Simulation summary

We ran PBE+D3(BJ) on SnGeSeS3 [P1] (remark: doubtful) and found that its direction-averaged hole mass mh (harmonic mean) is 0.543 m₀.
We ran mBJ on ordered Mg0.75Zn0.25S [Cmmm] (remark: doubtful) and found that its direction-averaged hole mass mh (harmonic mean) is 0.882 m₀.
We ran PBE+D3 on Mg2Cd2HgS5 [R3m] and found that its direction-averaged hole mass mh (harmonic mean) is 0.396 m₀.
We ran r2SCAN+D3(BJ) on a sheet of Sb2SeTe2 [R3m] (1 layer) and found that its direction-averaged hole mass mh (harmonic mean) is 0.277 m₀.
When InGa5Se6 [Cm] is calculated with DFT (LDA), the direction-averaged hole mass mh (harmonic mean) is 0.176 m₀.
When InAl3GaSb5 [Pm] is calculated with DFT-PBEsol, the direction-averaged hole mass mh (harmonic mean) is 0.116 m₀ and the energy of mixing ΔE_mix (reference states: InGa4Sb5 and InAl4Sb5, both in space group R3m) is 1.878 meV/atom.
When YTaO4 [P21] is calculated with DFT-PBEsol, the direction-averaged hole mass mh (harmonic mean) is 1.884 m₀.
We ran DFT (LDA) on YScAl4N6 [Cm] and found that its direction-averaged hole mass mh (harmonic mean) is 0.474 m₀.
We ran DFT-PBEsol on NaLiTaNbO6 [R3] and found that its direction-averaged hole mass mh (harmonic mean) is 2.658 m₀.
We ran DFT (LDA) on In3Al2P4As [R3m] and found that its direction-averaged hole mass mh (harmonic mean) is 0.192 m₀, its polycrystalline shear modulus in the Voigt-Reuss-Hill approximation is 36.41 GPa, its E_Hill is 93.98 GPa, its elastic constant C11 is 130.3 GPa and its elastic constant C12 is 50.16 GPa.
We ran GLLB-SC on SnSi5 [P3m1] and found that its direction-averaged hole mass mh (harmonic mean) is 0.207 m₀.
We ran DFT-r2SCAN on Cd4H5F3 [P-43m] and found that its direction-averaged hole mass mh (harmonic mean) is 0.494 m₀ and its highest zone-center phonon frequency of the computed cell is 1043 cm^-1.
When Cd6S5Se [P1] is calculated with DFT-r2SCAN, the direction-averaged hole mass mh (harmonic mean) is 0.409 m₀.
When Al6SbAs4P [Cm] is calculated with DFT-PBEsol, the direction-averaged hole mass mh (harmonic mean) is 0.285 m₀, the polycrystalline shear modulus in the Voigt-Reuss-Hill approximation is 37.03 GPa, the E_Hill is 94.55 GPa, the highest zone-center phonon frequency of the computed cell is 401.3 cm^-1, the Poisson's ratio (Voigt–Reuss–Hill average) is 0.277 and the Vickers hardness HV from an empirical formula is 5.591 GPa.
We ran DFT-r2SCAN on Al3PSbAs [Cm] and found that its direction-averaged hole mass mh (harmonic mean) is 0.273 m₀ and its energy of mixing ΔE_mix (reference states: Al3PAs2 and Al3PSb2, both in space group Cm) is 24.99 meV/atom.
We ran DFT-r2SCAN on Ca4Hf3ZrS12 [Pm] and found that its direction-averaged hole mass mh (harmonic mean) is 0.649 m₀.
We ran LDA (VWN) on a 2D sheet of 3R-indium monoselenide (3 layers) and found that its direction-averaged hole mass mh (harmonic mean) is 1.418 m₀.
When ordered Cs1.5Rb0.5O [R-3m] is calculated with DFT (LDA), the direction-averaged hole mass mh (harmonic mean) is 1.580 m₀.
When InScGaAlO6 [Cm] is calculated with DFT-PBE (remark: doubtful), the direction-averaged hole mass mh (harmonic mean) is 2.286 m₀.
We ran DFT (LDA) on a sheet of MnBi2Te4 [R-3m] (1 layer) (remark: doubtful) and found that its direction-averaged hole mass mh (harmonic mean) is 0.421 m₀.
When TiSiO4 (titanium orthosilicate) [Cmmm] is calculated with AM05, the direction-averaged hole mass mh (harmonic mean) is 1.902 m₀.
When KNaTaNbO6 [R3m] is calculated with optB86b-vdW (remark: doubtful), the direction-averaged hole mass mh (harmonic mean) is 1.588 m₀.
We ran DFT (LDA) on Ge3Hf3N8 [C2] and found that its direction-averaged hole mass mh (harmonic mean) is 0.858 m₀.
When Mg2Zn2SnGe3O12 [R3] is calculated with DFT-PBEsol (remark: doubtful), the direction-averaged hole mass mh (harmonic mean) is 2.622 m₀.
When a sheet of In3GaSe3S [Pm] (2 layers) is calculated with r2SCAN+rVV10 (remark: doubtful), the direction-averaged hole mass mh (harmonic mean) is 3.386 m₀.
We ran DFT-PBE on SnAl2GeO6 [R3] and found that its direction-averaged hole mass mh (harmonic mean) is 1.696 m₀.
We ran DFT-PBEsol on Ga3AlAs3Sb [Cm] and found that its direction-averaged hole mass mh (harmonic mean) is 0.082 m₀, its polycrystalline shear modulus in the Voigt-Reuss-Hill approximation is 37.84 GPa, its E_Hill is 95.26 GPa, its Poisson's ratio (Voigt–Reuss–Hill average) is 0.259 and its Vickers hardness HV from an empirical formula is 5.714 GPa.
When Cd2Al4Se3S5 [Cm] is calculated with DFT (LDA) (remark: doubtful), the direction-averaged hole mass mh (harmonic mean) is 0.583 m₀.
When TiCl4 (titanium tetrachloride) [C2/c] is calculated with DFT (LDA) (remark: doubtful), the direction-averaged hole mass mh (harmonic mean) is 1.087 m₀.
When Zr2N2ClBr [R3m] is calculated with DFT-r2SCAN, the direction-averaged hole mass mh (harmonic mean) is 0.994 m₀.
We ran DFT-PBEsol on ZrGeO4 (zirconium germanate) [Pmn2_1] and found that its direction-averaged hole mass mh (harmonic mean) is 3.464 m₀.
When SrPbHfTiO6 [Pmmm] is calculated with BLYP, the direction-averaged hole mass mh (harmonic mean) is 0.503 m₀.